Simulation summary

crystal; symmetry; system; functional; remark; result
bare Ge(100), with buckled dimers (p(2×2)); -; N atom (bonded to 2 H and N) of intact adsorbed N2H4, coverage 0.78 per nm²; r²SCAN ΔSCF on r²SCAN+rVV10 geometries; less sure, as electrons probably drifted into a level that the hole pulls down; BE(N 1s) relative to E_vac of the surface prior to adsorption (single-line experimental calibration) 405.35 eV
unsupported (111) nanosheet comprising 6 cationic layers of orthorhombic Pca21-HfO2; -; polar axis c, with 1 × (OH⁻ added on the positive face and H⁺ added on the negative face), doped with 1 Ti for Hf per 45 Å² cell, dopants in the outermost cation layer at the polarization's positive face; LDA on r²SCAN+rVV10 geometries; "not checked against measurements; sensitive to the arrangement of H"; doping-induced change in the vacuum level difference (positive polar surface minus negative polar surface) 0.02 eV
the reaction Mo(CO)2* → Mo(CO)* + CO* on Mo/Si-terminated tetragonal MoSi2(110); -; -; rev-vdW-DF2; -; "dTS(Mo-O), breaking bond 2.85 Å; magnitude of the imaginary vibrational wavenumber at the saddle point, slab kept rigid 43 cm⁻¹; net charge on the adsorbate at the saddle point (Bader partitioning) -0.56 e; ZPE difference between transition state and initial state -0.01 eV"
a-InGaZnO (In:Ga:Zn = 2:1:3); -; "O atom (bonded to 2 In and 1 Ga; 3.93 Å from the defect) at interstitial H (charge -1; as a hydroxyl; nearest metals Zn at 2.3 Å, In at 2.5 Å, Zn at 2.6 Å, In at 2.8 Å and In at 2.8 Å)"; r²SCAN; "not checked against measurements; a learned potential made the glass; it may ionize in a larger cell; metals trap two of the electrons, and in HSE06 such forms are almost never as stable as charge +1; without the cell's charged background, about 0.2 eV higher per unit of positive charge; with the core hole its sign may differ"; "initial-state O 1s core-level binding energy shift relative to the O average in the defect-free film 0.02 eV; O 1s binding energy shift in the initial-state approximation, relative to the same atom without the defect -0.11 eV"
GaN; -; Sc_Ga-Fe_Ga complex, charge +1, spin 2, about C1 symmetry, nucleus: Ga with 4 N at 1.93 to 2.00 Å, 3.18 Å from the atom with the most spin; r²SCAN on HSE06 geometries; "the isotropic part lacks core polarization; in a test radical the isotropic part was over 25% off the all-electron value"; "isotropic hf interaction constant a of ⁶⁹Ga 17.7 MHz; axial hyperfine coupling constant b of ⁶⁹Ga (with A∥ = a + 2b) 1.68 MHz"
fluorinated (-111)-oriented slab of monoclinic HfO2 with 18.3 × 10¹⁴ fluorine atoms per cm²; -; "reaction Hf(NH2)4* → Hf vacancy + Hf(NH2)4(g) at a top Hf atom (originally bonded to 6 F; already out on the surface, 6.3 Å from its lattice site), reconstructed surface, 1.31 nm² cell"; HSE06-D3(BJ)//r²SCAN+rVV10; "not checked against measurements; the surface has many rebuilt forms, and lower ones may exist; the surface is metastable, as it has a lower form"; etch product desorption energy 4.26 eV
wet-chemical oxidation of the Si-H bond of Si(OH)3-H by H2O2 with added NH3 in aqueous solution; -; 3 extra waters included explicitly, relative to the preassociated etchant at 1 M, multistep oxidation path; ωB97M-V/C-PCM//B3LYP-D4; "this method missed its lab check; the change with temperature is unreliable; probably too high, as this functional overestimates saddles with a long O-O bond"; base-10 logarithm of the per-bond Eyring rate in s⁻¹ at 80 °C and a pre-associated etchant concentration of 1 mol L⁻¹ -1.6
orthorhombic Hf0.5Zr0.5O2 between TiN(111) electrodes; -; "added F atom (bonded to 1 Zr at 2.15 Å and 3 Ti at 2.18 to 2.22 Å; 1.1 Å outside the electrode's outer plane that the polarization points towards) at F on O's site (1.1 Å outside the electrode's outer plane that the polarization points towards) in a stack"; PBEsol ΔSCF on r²SCAN geometries; "atoms' shifts narrowly missed their lab check; one small model of the interface; includes a wider rearrangement of the stack; atoms move off their sites; the stack's own moments are left out; the oxide's binding energies are probably too high"; F 1s CEBE (zero at EF, scale calibrated to one measured line) 686.80 eV
amorphous In-Ga oxide (In:Ga = 1:2); -; "O atom (neighbours Ga at 1.88 Å (which has 5 O), Ga at 2.02 Å (6 O), In at 2.17 Å (6 O), In at 2.33 Å (6 O); 2.68 Å from the defect) at an O vacancy (charge +2; the missing O was bonded to 1 In and 2 Ga; nearest metals Ga at 2.1 Å, In at 2.1 Å, Ga at 2.2 Å, Ga at 2.6 Å and Ga at 3.4 Å), 1 eV broadening, energy scale calibrated to ZnO's measured peak"; r²SCAN with half a core hole; "not checked against measurements; a learned potential made the glass; includes a lasting rearrangement of the glass"; "oxygen K-edge photoabsorption cross section at peak 1 of 4 1.15 Mb; σ_peak (O K-edge, 2nd of 4 peaks) 0.80 Mb; maximum cross-section of the 3rd of 4 peaks in the O K-edge absorption spectrum 0.76 Mb; O K-edge absorption cross section at the 4th of 4 peaks 0.43 Mb"
otherwise hydrogen-terminated diamond(110); -; "reaction C2H2(g) → C2H2* (addition to dangling bonds; one C atom bonds to each site) at two top atoms that face each other across a trough (bare C and bare C), 1.07 nm² simulation cell"; transition-state theory on rev-vdW-DF2//r²SCAN+rVV10; r2SCAN+rVV10 missed its lab check on barriers; "lg(r/s⁻¹) per free surface site, gas → TS, 1 Torr, 700 °C 1.9; lg(r/s⁻¹) per free surface site, gas → TS, 1 Torr, 900 °C 2.2; lg(r/s⁻¹) per free surface site, gas → TS, 1 Torr, 1100 °C 2.5"
Rh; Fm-3m, no. 225; Al impurity on the (111) surface, unreconstructed vicinal (332), close-packed B-type steps (triangular microfacet), terrace width 12.3 Å, one Al per 8.0 Å of step length, Al adatom at an hcp terrace site; GGA-PBEsol; -; "height relative to the unrelaxed terrace 1.75 Å; minimum Al-Rh distance 2.41 Å"
ordered In0.75Al0.25As; P-43m, no. 215; Mn_Al center, atomically ordered alloy; r²SCAN+rVV10 with HSE06 band edges; this method missed its lab check; "q_max (stable charge states) 0.00 e; lowest stable charge state q -1 e"
the gas-phase protolysis RuH3F2 + H2 → RuH4F + HF; -; -; ωB97X-D3(BJ); -; "length of the first reactant's ruthenium–fluorine bond undergoing reaction 1.89 Å; Mayer bond index for the Ru-F bond that reacts in the first reactant 0.75; Ru partial charge in the first reactant (Hirshfeld scheme) 0.59 e; length of the reacting H–H bond in the second reactant 0.76 Å; bond order (Mayer) of the second reactant's H-H bond involved in the reaction 1.00"
bare GeO2 rutile (110); -; "etch step *Ge + *OH + HCl(g) → *Ge-Cl + H2O(g) (HCl turning OH into H2O; once the site has reacted with 1 HCl), lateral cell size: 1.07 nm²"; HSE06-D3(BJ)//r²SCAN+rVV10; "not checked against measurements; sensitive to the slab's thickness"; "reaction barrier measured from the adsorbed initial state 0.12 eV; energy of the transition state with respect to the infinitely separated reactants -0.43 eV; E(TS) − E(adsorbed products) 0.21 eV"
4H-CSi; -; Si_C-Si_C complex, 4H polytype, charge +1, spin 1/2, on the hexagonal site of C and the hexagonal site of C, about Cs symmetry, nucleus: Si with 4 C at 1.85 to 1.90 Å, 3.72 Å from the atom with the most spin, mean of 2 alike; HSE; the isotropic part lacks core polarization; "A_iso(²⁹Si) -5.05 MHz; axial component b of the ²⁹Si hyperfine tensor (A∥ = a + 2b) -1.01 MHz"
interstitial O at the metastable form of the coincidence interface of tetragonal MoSi2(110) with O-terminated α-quartz SiO2(0001); -; 1 solute per 1.59 nm², 9:7 surface unit cell match, twist angle 19°, SiO2 strain 4.4% and 4%; RPBE; "the same calculation in r2SCAN missed its lab check; an idealized interface, with no sites tried inside the SiO2; the partner has distorted; the clean interface may be only metastable; on the faces it's nearly two separate defects; the conductor would break within itself first; the fracture surfaces are metastable; the bare oxygen-rich face may have a lower form"; Rice-Wang change in cleavage work per impurity atom (negative when embrittling), impurity left on the MoSi2 side of the cleaved interface 0.12 eV
reaction Co(iPr-amd)2* + H* → Co(iPr-amd)* + HiPr-amd* on Co(0001); -; HiPr-amd: N,N'-diisopropylacetamidine, iPr-amd: N,N'-diisopropylacetamidinate; harmonic transition-state theory on optB88-vdW//rev-vdW-DF2; "the same calculation in rev-vdW-DF2 missed its lab check on barriers; a lower minimum lies just before the saddle; DFT didn't follow the whole path"; "log10 of the forward rate constant in site⁻¹ s⁻¹ at 200 °C and unit coverages 4.2; log10 of the forward rate constant in site⁻¹ s⁻¹ at 300 °C and unit coverages 6.0; log10 of the forward rate constant in site⁻¹ s⁻¹ at 400 °C and unit coverages 7.2"
Be-Sn co-doped wurtzite AlN with 25% Be and 25% Sn on the cation sites; -; no applied stress, one quasirandom Al24Be12Sn12N48 supercell, lowest-energy route found for polarity inversion of 48 f.u., path unconstrained; HSE06 on r²SCAN+rVV10 geometries; -; calculated energy band gap (at the transition state) 2.7 eV
H2 adsorbed on Ru(0001) precovered with 2.5 (MeCp) per nm²; -; 1.59 nm² cell; rev-vdW-DF2; "this method missed its lab check on clean surfaces; an adsorbed state may be short-lived"; chemisorption or physisorption energy (negative if bound) -0.36 eV
α-cristobalite SiO2(101) with 4.9 single silanols per nm²; -; "etch step (*O)3SiF + H2O(g) → (*O)2SiF(OH) + *OH (H2O breaking the Si-O back bond; biaxially strained by +2%), 1.70 nm² cell"; HSE06-D3(BJ)//r²SCAN+rVV10 with a CCSD(T) cluster correction; "r2SCAN+rVV10 missed its lab check on barriers; a higher saddle may lie on the way"; "reaction barrier measured from the adsorbed initial state 1.89 eV; energy of the transition state with respect to the infinitely separated reactants 1.22 eV; energy barrier for the reverse reaction 0.82 eV"
NW; Pm-3m, no. 221; tin hopping between interstitial positions; optB86b-vdW on r²SCAN geometries; "not checked against measurements; a lower path may be missing"; "migration barrier in all three dimensions 5.32 eV; solution energy at the highest saddle point, relative to bulk Sn 9.88 eV"
wurtzite AlN:Si with 6.25% cation-site substitution and 2.08% of cation sites vacant for charge compensation; -; (0001) layer under equibiaxial strain of -2%, one Al44Si3N48 special quasi-random cell, domain-wall-free polarity inversion through the h-BN-like layered structure; LDA; "the same calculation in r2SCAN+rVV10 missed its lab check; real films switch at far lower fields"; "forward-switching intrinsic Ec, from the steepest gradient of the energy–polarization path 42.9 MV/cm; theoretical intrinsic coercivity from the steepest slope of the polarization-reversal path, backward 43.2 MV/cm"
a-InGaZnO (In:Ga:Zn = 1:4:1); -; "O atom (bonded to 3 Ga; 3.68 Å from the defect) at interstitial H (charge +1; as a hydroxyl; nearest metals Zn at 2.4 Å, Ga at 2.6 Å, In at 2.7 Å, Ga at 2.9 Å and Ga at 3.3 Å)"; r²SCAN; "such values missed their lab check; a learned potential made the glass"; "C_Q (e²qQ/h) of ¹⁷O 5.82 MHz; ηQ 0.45"
amorphous oxide of In and Zn in the atomic ratio 1:2; -; "In atom (bonded to 4 O and 1 H; to 5 O without the defect; 1.89 Å from the defect) at an O vacancy holding one H (charge +1; as H on metal; the missing O was bonded to 2 In and 1 Zn; nearest metals Zn at 1.8 Å, In at 2.0 Å, In at 2.3 Å, In at 3.2 Å and Zn at 3.5 Å)"; LAK on r²SCAN geometries; "such values missed their lab check, which had only other elements; a learned potential made the glass"; C_Q(¹¹⁵In) -76 MHz